DFT results

compound & theory & remark & result \\
\hline
P42/mnm CrO2(100) on Fm-3m SrSe(100) & r2SCAN+rVV10 with HSE06 band edges & this method failed a lab check: a barrier's change between two metals on one substrate & n-type SBH 2.78 eV; p-type SBH 0.159 eV \\
Fm-3m Al(110) on F-43m ScPtSb(110), fit 2 & r2SCAN+rVV10 with HSE06 band edges & this method failed a lab check: a barrier's change between two metals on one substrate & n-type SBH 0.722 eV; p-type SBH 0.0546 eV \\
Si$_{0.7}$P$_{0.3}$O$_{1.84}$N$_{0.2}$/GaN interface & r2SCAN with hybrid band edges & a learned potential made the glass; this method failed a lab check: barrier for electrons & conduction band discontinuity (insulator minus the semiconductor) 3.75 eV \\
cubic TbZn (111)/trigonal Cs$_{2}$PtC$_{2}$ (10-10) interface & r2SCAN+rVV10 with HSE06 band edges & this method failed a lab check: a barrier's change between two metals on one substrate; 4f levels left out & n-type SBH 0.00332 eV; p-type SBH 1.51 eV \\
cubic FeCo (110)/orthorhombic Sb$_{2}$Se$_{3}$ (100) interface & r2SCAN+rVV10 with HSE06 band edges & this method failed a lab check: a barrier's change between two metals on one substrate & n-type SBH 0.605 eV; p-type SBH 0.736 eV \\
cubic PdAs$_{2}$ (110)/rhombohedral RbLuO$_{2}$ (0001) interface & r2SCAN+rVV10 with HSE06 band edges & this method failed a lab check: a barrier's change between two metals on one substrate & n-type SBH 4.42 eV; p-type SBH 0.752 eV \\
cubic Mo$_{3}$Si (110)/cubic Na$_{2}$Se (110) interface & r2SCAN+rVV10 with HSE06 band edges & this method failed a lab check: a barrier's change between two metals on one substrate & n-type SBH 0.218 eV; p-type SBH 2.73 eV \\
cubic ScAl$_{3}$ (110)/monoclinic TiS$_{3}$ (001) interface & r2SCAN+rVV10 with HSE06 band edges & this method failed a lab check: a barrier's change between two metals on one substrate & n-type SBH 0.134 eV; p-type SBH 0.952 eV \\
WGe$_{2}$ contact to InAs (110) & r2SCAN with HSE06 band edges & this method failed a lab check: a barrier's change between two contacts on one III–V crystal; this method failed a lab check: a barrier's change between two nitrides or other such compounds on Si or Ge & n-type SBH -0.436 eV; p-type SBH 0.685 eV \\
orthorhombic Cu$_{2}$GeTe$_{3}$ (010)/TiO$_{2}$ (110) [P4$_{2}$/mnm] interface & r2SCAN+rVV10 with HSE06 band edges & this method failed a lab check: a barrier's change between two metals on one substrate & n-type SBH 0.605 eV; p-type SBH 2.77 eV \\
tetragonal NbP (001)/tetragonal AlInAs$_{2}$ (100) [zincblende (110)] interface, fit 4 & r2SCAN+rVV10 with HSE06 band edges & this method failed a lab check: a barrier's change between two metals on one substrate & n-type SBH 0.748 eV; p-type SBH 0.650 eV \\
I-4 Ni3P(100) on I-42m Cu2HgSiTe4(001) & r2SCAN+rVV10 with HSE06 band edges & this method failed a lab check: a barrier's change between two metals on one substrate & n-type SBH 0.195 eV; p-type SBH 0.498 eV \\